First-principles data

compound	space group	theory	result
Ir1 Mn1 Rh1 W1	No. 47	r2SCAN meta-GGA	number of electrons in occupied 5d states per Ir atom 7.9; occupied Ir 5d band centre relative to EF -3.64 eV
chromium gallium carbide	No. 194	r2SCAN meta-GGA	imaginary part of the interband dielectric function at 3 eV 14; imaginary part of the interband dielectric function at 5 eV 14
CuMnVO4	Cmcm	r2SCAN+U shifted to the HSE06 gap	na(589 nm) 2.38; nb(589 nm) 2.52; refractive index n in the crystallographic c direction at λ = 589 nm 3.06
Cu1 La1 Si2 Zn1	No. 119	r2SCAN meta-GGA	principal component of the electric field gradient at the silicon site 2.58 ×10²¹ V/m²; EFG asymmetry parameter η at the Si site 0.43
SrAl2H2	P-3m1	r2SCAN meta-GGA	nearest-neighbour bond length d(Al–H) 1.70 angstrom; nearest-neighbour bond length d(Sr–H) 2.66 angstrom
Mg1 Pt2	No. 12	r2SCAN meta-GGA	calculated fundamental gap including spin–orbit effects 0.00 eV
P1 S4 Y5	No. 87	r2SCAN meta-GGA	dip position in the reflection spectrum 460 nm; dip reflectance 5 %
silver fluorosulfonate	No. 4	r2SCAN meta-GGA	shear modulus G 8.5 GPa; modulus of elasticity 23.4 GPa; Poisson's coefficient ν 0.38; D_calc 4.11 g cm⁻³; bulk modulus (K) 26.9 GPa; universal anisotropy index (5G_V/GR + KV/KR − 6) 1.3
Ca2 Ga1 Ir1 O6	No. 14	r2SCAN meta-GGA	⟨μ_spin(Ir)⟩ including induced moments 2 μ_B
Li8 Sb2 Te1	No. 71	r2SCAN meta-GGA	calculated band gap 1.31 eV
Cu4 Ga3 Ge1 Y2	No. 115	r2SCAN meta-GGA	imaginary part of the interband dielectric function at 3 eV 10; imaginary part of the interband dielectric function at 5 eV 8.7
Cu3 Ti4 Zn2	No. 12	r2SCAN meta-GGA	magnetic moment per atom 0.00 μB/atom
HfNbB2	Amm2	r2SCAN meta-GGA	atomic volume 12.1 Å³ per atom
C11H11BrN2O2S	P-1	HSE06 hybrid DFT	calculated band gap 3.80 eV
Ca1 K1 O8 Ru2	No. 164	r2SCAN meta-GGA	heat of formation -1.45 eV atom⁻¹
ordered RbBr0.2Cl0.8	No. 12	r2SCAN+rVV10 shifted to the HSE06 gap	static refractive index n(0) 1.56; clamped-ion dielectric permittivity ε(∞) 2.43; n at 589 nm 1.58; birefringence in the long-wavelength limit 0.001; birefringence Δn at 589 nm 0.001; Abbe coefficient 47
K5 O6 W1	No. 12	r2SCAN meta-GGA	nearest-neighbour bond length d(W–O) 1.94 angstrom; nearest-neighbour bond length d(K–O) 2.60 angstrom
Cl6 Cu1 Li1 Rb2	No. 225	r2SCAN shifted to the HSE06 gap	static refractive index n(0) 2.23; clamped-ion dielectric permittivity ε(∞) 4.99; n at 589 nm 2.10; E_onset (direct absorption, α = 1/μm) 1.52 eV; calculated absorption onset energy minus bandgap 0.27 eV; E_onset (direct absorption, α = 10/μm) 1.71 eV
Cl1 O4 Sb2 Yb1	No. 123	r2SCAN meta-GGA	atomic volume 15.4 Å³ per atom
Ag3 Sr2	No. 71	r2SCAN meta-GGA	density of states at the Fermi level 0.39 per eV per atom
Fe1 Ge3 V12	No. 47	r2SCAN meta-GGA	density of states at the Fermi level 0.99 per eV per atom
Ca2Ni4InAs3	P-4m2	r2SCAN meta-GGA	average Ca Bader charge 1.40 e; average Ni Bader charge -0.22 e; average In Bader charge 0.28 e; average As Bader charge -0.73 e
Pb1 S4 Tl2 Zr1	No. 15	r2SCAN+rVV10	number of electrons in occupied 4d states per Zr atom 2.6; number of electrons in occupied 3p states per S atom 4.7; sulfur 3p band centre (filled states only, valence band top at zero) -2.71 eV
La5MgCo2	Immm	r2SCAN meta-GGA	mean Bader atomic volume of lanthanum 29.5 Å3; mean Bader atomic volume of magnesium 35.2 Å3; mean Bader atomic volume of cobalt 25.0 Å3